DFT results

- a-SiO2 slab with 4.1 surface OH per nm², reaction O-H* + Hf(OtBu)4 → O-Hf(OtBu)3* + tBuOH (Hf(OtBu)4 = tetrakis(tert-butoxo)hafnium) at a full inhibitor layer of (dimethylamino)trimethylsilane (bound by SiMe3(NMe2) + H* → SiC3H9* + C2H7N; 2.8 per nm²), 1.45 nm² supercell, gas pressure 10 Pa: transition-state theory on HSE06-D3(BJ)//r2SCAN+rVV10 (remark: not checked against measurements; from a constrained structure, not a true saddle; one patch of a glass that a learned potential made; the slab has a lower form; with estimated vibrations) activation energy of the reaction from the adsorbed state, from the local Arrhenius slope at 250 °C 2.46 eV, log k (base 10, k in s⁻¹) for the surface reaction from the adsorbed state at 250 °C -14.9, lg of the reactive collision probability at the surface at 250 °C -28.2